Crystal & Case & Method & Remark & lg of the substrate-to-substrate uptake rate ratio, Mo(110) divided by SiOCH, T = 250 °C & lg of the substrate-to-substrate uptake rate ratio, Mo(110) divided by SiOCH, T = 350 °C \\
\hline
Mo(110) (bare) versus SiOCH, represented by methylated amorphous SiO$_{2}$ with 2.8 Si–CH$_{3}$ and 1.4 OH per nm² & initial uptake of bis(ethylcyclopentadienyl)ruthenium after the inhibitor acetylacetone (enol) (100 Pa; a layer with a one-molecule gap in each cell wherever it stays), at 10 Pa precursor & transition-state theory on optB88-vdW//r2SCAN+rVV10 (no better than guessing on published processes) & r2SCAN+rVV10 missed its lab check on sticking probabilities; first steps on ideal surfaces, not a film's selectivity; one patch of a glass that a learned potential made; the slab may have a lower form; this approach missed its lab check on selectivity; uptake on Mo(110) may be too high; uptake on SiOCH may be too high & 4.1 & 2.6 \\